First-principles data

## H/Si(111) at a coverage of one H on every top-layer Si atom, etch step (*Si)GeH2Cl + H2O(g) → *SiH + GeH2Cl(OH)(g) (H2O breaking the last Ge-Si back bond), 1.15 nm² cell
HSE06-D3(BJ)//r²SCAN+rVV10 with a ωB97M-V cluster correction results
remark: r2SCAN+rVV10 missed its lab check on barriers; a lower path may exist
E(TS) − E(adsorbed reactants): 1.94 eV
TS energy relative to isolated reactants: 1.72 eV
transition-state energy relative to the adsorbed products: 1.64 eV

## Si(001) with an overlayer of Al2O3, Al atom (bonded to 3 O at 1.73 to 1.88 Å and 1 Al at 2.81 Å; 1.5 Å from the defect's centre; 3.4 Å into the amorphous Al2O3 from the interface) at an O vacancy (charge 0; 4.3 Å into the amorphous Al2O3 from the interface) in a stack
DFT-HSE06 results
remark: one small model of the interface
IAO atomic charge of aluminum in the electronic ground state: 1.00 e

## amorphous In-Ga oxide (In:Ga = 1:2), O atom (neighbours Ga at 1.86 Å (which has 4 O), Ga at 1.88 Å (5 O), In at 2.10 Å (5 O)), defect-free, quenched sample 1, 1 eV broadening, energy scale calibrated to ZnO's measured peak
LAK with a full core hole on r²SCAN geometries results
remark: not checked against measurements; a learned potential made the glass
σ_peak (O K-edge absorption, 1st of 3 peaks): 1.11 Mb
σ_abs at O K-edge peak 2 of 3: 0.80 Mb
σ_abs at the 3rd of 3 O K-edge peaks: 0.69 Mb

## HfZrO4 in P-1, interstitial Al, an ordered alloy
r²SCAN with HSE06 band edges results
remark: a lower state may be missing; a charge may not be stable; the host's gap may be too narrow
(+/0) defect level above the top of the valence band: 4.88 eV
(+/0) defect level below the bottom of the conduction band: 0.49 eV

## V_O near the interface of m-HfO2 (001) over amorphous SiO2, 2.0 Å into the amorphous SiO2 from interface 1
DFT-r2SCAN results
remark: one site in one model; a metastable level in HSE06; the same calculation in HSE06 missed its lab check
defect level (+2/+1) measured from the valence band edge of monoclinic HfO2: 3.43 eV

## wurtzite AlN, N-site C adjacent to Al-site Ga, charge +1, spin 1, about C1 symmetry, nucleus: N with 4 Al at 1.85 to 1.93 Å, 3.14 Å from the atom with the most spin
r²SCAN on HSE06 geometries results
¹⁴N nuclear quadrupole coupling constant: 0.42 MHz
spin density integrated over the atom's Voronoi cell: 0.060 electrons

## gas-phase addition MoOCl4 + SiH3N(CH3)2 → Mo(N(CH3)2)(SiH3O)Cl4
ωB97X-D3(BJ) results
entropy of activation at 298 K with respect to the free reactants (singlet channel, 1 bar standard state): -204.0 J/(mol K)
ΔZPE‡ (singlet, relative to separated reactants): 7.0 kJ/mol

## low quartz (SiO2), Si-site Hf adjacent to Cu at an interstitial site, in its lowest form at each charge
DFT-HSE06 results
remark: the supercell may bias an open shell's anisotropy; not checked against measurements
formation energy shift per percent of tensile biaxial (001) strain, q = +2, at EF = EV: -87 meV/%
dE_f/dε for uniaxial stress ∥ [100] (ε > 0 in tension, q = +2, EF = E_VBM, min. over orientations): -109 meV/%
upper limit over orientations of the formation energy vs. tensile strain slope, uniaxial stress along [100], charge +2, Fermi energy at the valence band edge: 20 meV/%

## amorphous oxide with a metal composition of In:Ga:Zn = 3:1:1, O atom (neighbours Zn at 1.91 Å (which has 4 O), In at 2.08 Å (5 O), In at 2.15 Å (5 O); 2.53 Å from the defect) at interstitial H (charge -1; as H on metal; nearest metals In at 1.9 Å, In at 2.2 Å, Ga at 2.8 Å, Zn at 2.9 Å and In at 2.9 Å)
HSE06 on r²SCAN geometries results
remark: such values missed their lab check; a learned potential made the glass; usually not the lowest form at this charge
oxygen-17 quadrupolar coupling C_Q: 4.85 MHz
quadrupolar asymmetry parameter ηQ: 0.43

## the reaction Co(iPr-amd)2* → Co(iPr-amd)* + iPr-amd* on Si-terminated CoSi2(111) precovered with 6.1 H per nm², 1.49 nm² cell, iPr-amd: N,N'-diisopropylacetamidinate
RPBE//rev-vdW-DF2 results
remark: the barrier may be far too high, as the path may not begin at the reactant's lowest pose; a lower path may have been missed; any barrier to entering the layer is left out; may be bound too weakly, as this method favours another spin
saddle-point energy with respect to the gaseous reactant: 2.53 eV

## Re_4 on single-layer MoS2, lowest form found, unreacted with the surface
r²SCAN+rVV10 in VASP results
remark: this method missed its lab check; rests on an intact structure that is metastable against reacting with the surface
Eb/n relative to isolated gas-phase atoms (positive = bound): 4.22 eV

## corundum (Al2O3), Al-site Ga adjacent to an Al-site vacancy, charge -1, spin 1, about C1 symmetry, nucleus: O with 4 Al at 1.86 to 2.01 Å, 2.5 Å from the atom with the most spin
r²SCAN on HSE06 geometries results
spin density integrated over the atom's Voronoi cell: 0.119 electrons

## monoclinic HfO2 in P2_1/c, Hf-site Mg adjacent to Hf-site Zr, charge -1, spin 1/2, about C1 symmetry, nucleus: Hf with 7 O at 2.03 to 2.21 Å, 2.16 Å from the atom with the most spin
DFT-HSE06 results
remark: this charge is never the stable one; the isotropic part lacks core polarization
isotropic component of the ¹⁷⁷Hf hyperfine tensor: -19.5 MHz
¹⁷⁷Hf anisotropic hyperfine parameter b (A∥ = a + 2b): -0.87 MHz

## wurtzite GaN in P6_3mc, Ga-site In adjacent to a Ga-site vacancy, net spin 3 μB at charge 0 and 2 μB at charge -1
r²SCAN + one-dimensional multiphonon theory with HSE06 coupling results
remark: the spin is unsure; from an extrapolated curve; other routes probably dominate; such values missed their lab check badly, and real capture can be far faster
σn (direct multiphonon, 300 K, q = 0): 1.2e-22 cm²
direct MPE hole capture cross section at room temperature (initial charge -1): 1.8e-15 cm²

## ZrSiO4 in I41/amd, S on O's site
r²SCAN with HSE06 band edges results
E_ZPL (electron capture, initial charge +2): 4.70 eV
lattice reorganization energy λ (e⁻ capture, initial q = +2): 2.69 eV
mean energy of the phonons coupled to electron capture by a center of charge +2: 59 meV
HR factor S, lower limit (e⁻ capture, charge state +2): 45.4
classical barrier for electron capture by multiphonon emission at a center of charge +2: 0.37 eV
spectral width of the emission at room temperature (e⁻ capture, initial q = +2): 1.04 eV

## Cu in Fm-3m, ordered substitutional alloy with Ga occupying 1/16 of the Cu sites, neutral Cu15Ga cell of symmetry Im-3m, in tension along [110], other stresses relaxed
DFT-r2SCAN results
E_strain at tensile strain ε = 8.1%: 20.2 meV/atom
E_strain at tensile strain ε = 8.8%: 22.2 meV/atom
E_strain at tensile strain ε = 10%: 26.0 meV/atom

## gas-phase reaction Si(CH3)4 + SiH3N(CH3)2 → Si(CH3)3(N(CH3)2) + SiH3CH3
transition-state theory with Eckart tunneling on PBE0-D3(BJ)//ωB97X-D3(BJ) results
remark: not checked against measurements
decadic logarithm of the reaction rate constant in cm³ per molecule per second at 100 °C in the high-pressure limit: -46.2
decadic logarithm of the reaction rate constant in cm³ per molecule per second at 200 °C in the high-pressure limit: -39.9
decadic logarithm of the reaction rate constant in cm³ per molecule per second at 300 °C in the high-pressure limit: -35.8
decadic logarithm of the reaction rate constant in cm³ per molecule per second at 400 °C in the high-pressure limit: -32.9

## amorphous gallium zinc oxide with an atomic Ga:Zn ratio of 1:2, O atom (neighbours Zn at 1.89 Å (which has 4 O), Zn at 2.02 Å (4 O), Zn at 2.07 Å (4 O), Zn at 2.16 Å (4 O)), defect-free, quenched sample 7, rearranged to a lower form, 1 eV broadening, energy scale calibrated to ZnO's measured peak
r²SCAN with a full core hole results
remark: such values missed their lab check; a learned potential made the glass
O K-edge XANES onset energy at σ = 0.25 Mb: 531.58 eV
centroid energy of the O K-edge absorption spectrum between 528 and 548 eV: 538.42 eV
location of the 1st of 4 maxima in the O K-edge absorption cross-section: 533.9 eV
O K-edge photoabsorption peak location (no. 2 of 4): 536.7 eV
energy position of peak 3 of 4 in the O K-edge absorption spectrum: 541.7 eV
energy position of peak 4 of 4 in the O K-edge X-ray absorption near-edge structure: 545.4 eV

## C in Fd-3m, N on C's site next to S on C's site, charge 0, spin 1/2, about Cs symmetry, nucleus: C with 3 C at 1.49 to 1.53 Å and 1 S at 1.77 Å, 1.77 Å from the atom with the most spin
PBEsol on HSE06 geometries results
remark: this charge is never the stable one
carbon-13 contact hyperfine coupling: 143 MHz
b(¹³C) (where A∥ = a + 2b): 8.97 MHz
spin density integrated over the atom's Voronoi cell: 0.088 electrons

## non-crystalline InGaZnO4, Zn atom (with a share of the trapped electrons; neighbours O at 2.03, 2.04 and 2.07 Å; nearest metal In at 2.64 Å; 5.49 Å from the defect) at interstitial H (charge -1; as a hydroxyl; nearest metals Ga at 2.6 Å, Ga at 2.7 Å, In at 2.9 Å, Ga at 3.0 Å and Ga at 3.4 Å)
DFT-r2SCAN results
remark: a learned potential made the glass; metals trap two of the electrons, and in HSE06 such forms are almost never as stable as charge +1; includes a lasting rearrangement of the glass
gain ΔNs in sphere-integrated s-state occupation, referenced to the same atom in the defect-free system: 0.05

## hydroxylated hexagonal La2O3(0001) at a coverage of 10.0 OH per nm², band of the antisymmetric deformation of CH3 bonded to Si (6 modes per cell) at the reacting site after the step O-H* + SiMe3(NMe2) → O-SiMe3* + HNMe2, 1.2 nm² cell
DFT-PBEsol results
remark: such values missed their lab check in r2SCAN+rVV10; one of several forms of this termination; the product may have lower forms
ω_harm (intensity-weighted mean): 1380 1/cm

## adsorbed O2 on Me-amd-precovered (3.1 nm⁻²) Ru(0001), 1.59 nm² cell, Me-amd: N,N'-dimethylacetamidinate
rev-vdW-DF2 results
shortest O-Ru distance (adsorbate O, surface Ru): 2.00 Å
O–O bond distance in the adsorbate: 1.49 Å

## reaction Ti(CH3)2Cp2(g) + 17 AlH(CH3)2(g) → Al3Ti(s) + 2 AlCp(g) + 12 Al(CH3)3(g) + 17/2 H2(g)
RPBE//rev-vdW-DF2 results
remark: this method missed its lab check, putting depositions too far uphill
ΔE_elec of reaction: -6.05 eV
Gibbs reaction energy at 200 °C, all gases at 1 bar each: -7.15 eV
Gibbs reaction energy at 300 °C, all gases at 1 bar each: -7.43 eV
Gibbs reaction energy at 400 °C, all gases at 1 bar each: -7.70 eV

## near-interfacial H_i defect in the SiO2-on-Si(001) structure (model #2), 1.1 Å into the Si from interface 1, bonded to 2 Si at charge +1, bonded to 1 Si at charge -1, Fermi level at the VBM of Si, against H2 molecules
DFT-HSE06 results
remark: one site in one model; includes a wider rearrangement of the stack; not checked against measurements
defect formation energy in charge state +1: 0.03 eV
defect formation energy in charge state 0: 0.91 eV

## interstitial O near the interface of Al2O3 on GaN(0001), 3.8 Å into the amorphous Al2O3 from interface 1, the Ga face, (0001), of GaN against Al2O3, bonded to 2 Al + 1 Ga at charge 0, bonded to 2 Al + 1 Ga at charge -2, Fermi level at the VBM of GaN, against O2 molecules
HISS results
remark: one site in one model; includes a wider rearrangement of the stack; the defect moves or rebonds away from this site; not checked against measurements
defect formation energy in charge state -2: 3.11 eV

## polar orthorhombic (Pca21) HfO2 with Ba on 6.25% of the cation sites and Nb on 12.5% of the cation sites, stress-free, one quasi-random Hf26Nb4Ba2O64 cell
r²SCAN+rVV10 results
remark: not checked against measurements
Hill average of the bulk modulus, KH: 191 GPa
shear modulus G (VRH): 100 GPa

## interstitial potassium near the Si4O5N2/Si(001) heterointerface, 0.3 Å into the Si from interface 2, bonded to 1 H + 2 N + 6 O at charge +1, bonded to 1 H + 2 N + 2 O + 2 Si at charge -1
HISS results
remark: one site in one model; shallow levels aren't counted; its depth differs with its charge
charge state stable for all Fermi levels in the Si band gap: 1 e

## Ni at the coincidence interface of Rh(111) with N-terminated wurtzite AlN(000-1), substituting on the most open Rh site, one solute atom per 0.75 nm², matched at 4:3 surface cells, rotated by 30°, AlN strained by -0.1% and -0.1%
DFT-r2SCAN results
remark: not checked against measurements; an idealized interface, with no sites tried inside the AlN
solute segregation energy, referenced to a substitutional site in bulk Rh (negative values favour segregation): -0.37 eV

## amorphous oxide with a metal composition of In:Ga:Zn = 2:1:1, O atom (bonded to 3 In and 1 Zn; 2.65 Å from the defect) at an O vacancy holding one H (charge -1; as H on metal; the missing O was bonded to 1 Ga and 2 Zn; nearest metals Zn at 1.6 Å, Ga at 1.6 Å, Zn at 2.6 Å, Zn at 2.7 Å and Zn at 3.4 Å)
LAK on r²SCAN geometries results
remark: such values missed their lab check; a learned potential made the glass; it may ionize in a larger cell; metals trap two of the electrons, and in HSE06 such forms are almost never as stable as charge +1
oxygen-17 quadrupolar coupling C_Q: 3.57 MHz

## non-crystalline Ga2O3, O atom (of a hydroxyl; neighbours Ga at 1.88 Å (which has 4 O), Ga at 1.96 Å (5 O); H at 0.982 Å; 0.98 Å from the defect) at interstitial H (charge +1; as a hydroxyl; nearest metals Ga at 2.5 Å, Ga at 2.5 Å, Ga at 2.7 Å, Ga at 2.9 Å and Ga at 3.1 Å)
HSE06 ΔSCF on r²SCAN geometries results
remark: a learned potential made the glass; without the cell's charged background, about 0.2 eV higher per unit of positive charge
O 1s core-level binding energy shift relative to the O average in the defect-free film: 1.61 eV

## amorphous oxide with a metal composition of In:Ga:Zn = 5:1:3, O atom (bonded to 2 In and 2 Zn at 1.99 to 2.19 Å), defect-free, quenched sample 6
HSE06 on r²SCAN geometries results
remark: such values missed their lab check; a learned potential made the glass
oxygen-17 quadrupolar coupling C_Q: 3.56 MHz

## the aqueous cleavage of the Hf-O bond of Hf(OH)F2-OHf(OH)3 (a cluster model of HfO2) by F⁻, 3 further explicit waters, etchant at 1 mol/L, a path on which the metal first binds the new group
r²SCAN-D4/SMD//B3LYP-D4 results
remark: this method missed its lab check; includes the metal's uptake of water; the metal may hold too few waters; forms with a further bridge, which can be much lower, were left out
ΔG of the reactant complex vs. separated reactants (25 °C): -83.9 kJ/mol
ΔG_TS1 relative to the sum of the isolated reactants (Hf–F bond making, T = 25 °C): -71.6 kJ/mol
ΔG(INT) relative to isolated reactants (bond unbroken, new metal-bound group other than H₂O, T = 25 °C): -154.3 kJ/mol
Gibbs free energy of TS2 (Hf–O bond cleavage) relative to the separated reactants at 25 °C: -86.2 kJ/mol
relative Gibbs energy of the post-reaction complex (25 °C, separated reactants as zero): -108.9 kJ/mol